Simulation summary

| Crystal | Symmetry | Case | Functional | Remark | Result |
|---|---|---|---|---|---|
| ordered Hf0.5Zr0.5O2 | Pc, monoclinic | Ta at the Hf position next to Al at the Hf position (TaHf–AlHf), polar orthorhombic phase, Hf and Zr in alternate (001) planes, charge -1, spin 1/2, about C1 symmetry, nucleus: O with 1 Ta at 2.11 Å, 2 Zr at 2.13 to 2.27 Å and 1 Hf at 2.27 Å, 2.11 Å from the atom with the most spin | PBEsol on HSE06 geometries | - | isotropic ¹⁷O hyperfine coupling a 1.66 MHz; axial ¹⁷O hyperfine coupling b (A∥ = a + 2b) -3.01 MHz; quadrupole coupling eQVzz/h of ¹⁷O 0.94 MHz; net spin on the atom (in its Voronoi cell) 0.039 electrons |
| sphalerite ZnSe | - | N at the Se position next to In at the Zn position (NSe–InZn), net charge 0 e | r2SCAN | such values missed their lab check, which had only other elements | initial-state Zn 2p binding-energy shift from the perfect crystal (mean over 3 atoms 2.5 Å from the defect's centre) -0.33 eV; initial-state Se 3d binding-energy shift from the perfect crystal (mean over 3 atoms 3.3 Å from the defect's centre) 0.25 eV; initial-state Se 3d binding-energy shift from the perfect crystal (mean over 5 atoms 4.0 Å from the defect's centre) -0.07 eV; initial-state Se 3d binding-energy shift from the perfect crystal (mean over 3 atoms 4.8 Å from the defect's centre) -0.11 eV; initial-state Zn 2p binding-energy shift from the perfect crystal (mean over 2 atoms 5.3 Å from the defect's centre) 0.12 eV |
| AlAs | F-43m, cubic | (100) biaxial tension, equal in-plane strains, zero out-of-plane normal stress | r2SCAN | - | strain energy (at 12% biaxial strain) 192.0 meV/atom; strain energy (at 14% biaxial strain) 251.8 meV/atom; strain energy (at 16% biaxial strain) 317.4 meV/atom; strain energy (at 18% biaxial strain) 387.6 meV/atom; strain energy (at 20% biaxial strain) 461.0 meV/atom; strain energy (at 22% biaxial strain) 536.2 meV/atom |
| interstitial F in a non-crystalline In-Ga-Zn mixed oxide (In:Ga:Zn = 2:3:1 by moles of metal) | - | site where it relaxes to a fluoride ion in charge state -1, F coordinated to two Ga atoms at 1.99 and 1.99 Å, EF at the CBM, relative to ½F2 | DD-PBE0 | a learned potential made the glass; not checked against measurements; one site in one model; may include the glass's own relaxation | formation energy (charge -1) -3.61 eV |